formula	space group	case	theory	remark	result
α-quartz SiO2	P3221	Pd on Si's site, net spin 1 μB at charge -1 and 0 μB at charge -2, in a metastable form at charge -2	HISS	a lower state was found	mass-weighted displacement ΔQ between the charge states (-1/-2) 7.60 amu^½ Å; largest displacement of an atom between the charge states (-1/-2) 0.73 Å
bare Ir(111) surface	-	C atom (bonded to 2 H, O and C) of intact adsorbed EtOH, at a coverage of 0.98/nm²	RPBE ΔSCF on r²SCAN+rVV10 geometries	-	core-level C 1s binding energy (from the Fermi level, calibrated to one measured line) 285.99 eV
CH3CH2CH2CH3 adsorbed on the N/Ti-terminated TiN(100) surface	-	-	optB88-vdW//rev-vdW-DF2	the same calculation in rev-vdW-DF2 missed its lab check on binding energies	harmonic free energy of adsorption at 10 Pa (200 °C) 0.58 eV; harmonic free energy of adsorption at 10 Pa (300 °C) 0.80 eV; harmonic free energy of adsorption at 10 Pa (400 °C) 1.03 eV
gaseous FeF2(CO)3⁻	-	doublet, anion of: tricarbonyldifluoroiron	ωB97M-V//ωB97X-D3(BJ)	the quartet is spin-contaminated, so the true gap may differ much; a ground state's spin is unsure	electronic energy of the quartet relative to the doublet 0.12 eV
monoclinic HfO2	P21/c	P on Hf's site, net spin 0 μB at charge +1 and 1 μB at charge 0, in a metastable form at charge +1	r²SCAN + one-dimensional multiphonon theory with HSE06 coupling	one charge is never the lowest (negative U); the carrier changes its orbital on the way; one vibration describes it poorly; from an extrapolated curve; other routes probably dominate; such values missed their lab check badly, and real capture can be far faster	direct multiphonon capture cross-section at 300 K (electron capture at charge +1) 3.1e-16 cm²
the MnP-type PtSi(010) / 7.5 Cl atoms per nm² / MnP-type PtSi(010) junction	-	listed from the bottom up, close-packed rows parallel	r²SCAN + Landauer transport	this method missed its lab check on sharp joins of pure metals; an idealized interface; a lower structure may exist	specific resistance 12.1 fΩ m²; mean electron reflection probability 83.9 %; Landauer conductance per area 0.06932 ×10¹⁵ S/m²
amorphous WO3 with an OH density of 4.1 nm⁻², as a model of native W oxide	-	reaction [C2H3O2]* + Ru(EtCp)2 → EtCp* + [C2H3O2]Ru(EtCp) (Ru(EtCp)2 = bis(ethylcyclopentadienyl)ruthenium) at a full inhibitor layer of acetic acid (bound by AcOH + OH* → C2H3O2* + H2O; 3.4 per nm²), simulation cell cross-section 1.46 nm²	rev-vdW-DF2//r²SCAN+rVV10	not checked against measurements; one patch of a glass that a learned potential made	reaction energy (from the separated reactants to the separated products) 3.16 eV
4H-polytype SiC, (0001) surface with bilayer steps, remaining dangling bonds terminated by H	-	reaction C2H2(g) → C2H2* (addition to dangling bonds; one C atom bonds to the bare site) at a bare C atom at a step's edge, H bonded to a neighbouring C, A = 2.62 nm² per cell	transition-state theory on rev-vdW-DF2//r²SCAN+rVV10	r2SCAN+rVV10 missed its lab check on barriers	log10 of the rate of crossing the barrier in s⁻¹ (from the gas at 1 Torr, per free site, 1100 °C) 3.0; log10 of the rate of crossing the barrier in s⁻¹ (from the gas at 1 Torr, per free site, 1350 °C) 3.1; log10 of the rate of crossing the barrier in s⁻¹ (from the gas at 1 Torr, per free site, 1600 °C) 3.2